Relaxed structures from a DFT study of MgCp2 adsorbed on bare monoclinic HfO2(001)

They can include metastable forms and reference structures, such as a clean host or a free molecule. Learned potentials proposed many of the starting structures, and made any amorphous part.

A slab (C10H10Hf32MgO64), relaxed in r2SCAN+rVV10 with the first 24 atoms held:
117
Lattice="10.179 0 0 0 10.3684 0 0 0 31" pbc="T T F"
O 4.043 3.686 5
O 9.132 3.686 5
O 4.043 8.87 5
O 9.132 8.87 5
O 1.29 1.035 5.263
O 6.38 1.035 5.263
O 1.29 6.219 5.263
O 6.38 6.219 5.263
Hf 2.806 4.949 5.895
Hf 7.896 4.949 5.895
Hf 2.806 10.133 5.895
Hf 7.896 10.133 5.895
Hf 0.106 2.399 6.099
Hf 5.196 2.399 6.099
Hf 0.106 7.583 6.099
Hf 5.196 7.583 6.099
O 1.55 3.67 6.667
O 6.64 3.67 6.667
O 1.55 8.854 6.667
O 6.64 8.854 6.667
O 3.633 1.3 6.998
O 8.723 1.3 6.998
O 3.633 6.484 6.998
O 8.723 6.484 6.998
O 3.922 3.955 7.588
O 9.018 3.976 7.592
O 9.022 9.146 7.601
O 3.93 9.155 7.564
O 0.872 1.592 8.005
O 5.959 1.608 7.994
O 0.871 6.783 7.99
O 5.96 6.785 7.972
Hf 2.457 2.821 8.48
Hf 7.563 2.805 8.464
Hf 2.478 7.989 8.455
Hf 7.562 7.98 8.47
Hf 4.739 0.234 8.807
Hf 9.85 0.215 8.842
Hf 4.764 5.402 8.803
Hf 9.819 5.436 8.822
O 6.36 9.405 9.246
O 6.326 4.147 9.294
O 1.214 4.19 9.3
O 1.218 9.316 9.333
O 3.173 1.305 9.74
O 8.281 1.3 9.742
O 3.208 6.485 9.709
O 8.25 6.454 9.686
O 3.621 9.036 10.104
O 3.55 3.833 10.199
O 8.671 3.83 10.198
O 8.72 9.034 10.229
O 5.589 6.173 10.582
O 0.444 0.984 10.698
O 5.504 0.971 10.689
O 0.467 6.24 10.693
Hf 2.028 4.938 11.106
Hf 7.163 4.983 11.094
Hf 2.103 10.135 11.113
Hf 7.141 10.138 11.077
Hf 4.377 7.571 11.38
Hf 4.254 2.338 11.508
Hf 9.367 2.353 11.477
Hf 9.548 7.682 11.57
O 6.08 8.634 11.8
O 0.734 3.607 11.937
O 5.776 3.704 11.941
O 0.922 8.874 12.126
O 2.87 6.441 12.31
O 8.055 6.474 12.31
O 2.749 1.208 12.403
O 7.79 1.292 12.36
O 3.437 9.014 12.696
O 3.076 3.877 12.874
O 8.17 3.952 12.877
O 8.322 9.145 12.979
O 5.295 6.651 13.17
O 5.063 1.62 13.348
O 10.161 1.521 13.398
O 0.198 6.89 13.465
Hf 6.779 7.891 13.718
Hf 1.498 2.809 13.828
Hf 6.51 2.93 13.776
Hf 2.002 7.843 13.794
Hf 4.071 5.326 13.94
Hf 9.11 5.452 13.988
Hf 8.691 0.469 14.126
Hf 3.933 0.105 14.153
O 5.633 9.31 14.451
O 0.345 4.172 14.688
O 5.444 4.197 14.803
O 7.794 6.565 14.913
O 2.534 1.643 15.02
O 7.54 1.746 14.976
O 2.892 6.471 14.951
O 2.321 9.401 14.975
H 5.648 0.723 15.998
H 7.665 9.62 16.05
H 9.369 7.57 16.292
C 8.739 9.705 16.26
Mg 2.226 0.341 16.501
C 4.786 0.592 16.643
C 9.564 8.585 16.596
C 9.275 0.481 16.934
H 4.7 8.74 16.939
H 8.807 1.451 17.002
H 4.334 2.702 17.201
C 4.407 9.727 17.266
C 4.216 1.649 17.411
C 0.395 9.022 17.433
C 0.231 0.059 17.638
H 1.174 8.402 17.855
C 3.572 10.026 18.346
H 0.75 0.665 18.374
C 3.46 1.086 18.437
H 3.125 9.312 19.022
H 2.913 1.629 19.195
